Computed values

Task: estimate the DD-RSH-CAM result for the point defect Nb_Al in Al3As4In in P-43m, no. 215 (ordered alloy).
Answer: Nb–As nearest-neighbour bond length for charge -1 2.57 Å and magnitude of the Nb displacement from its lattice site for defect charge -1 0.02 Å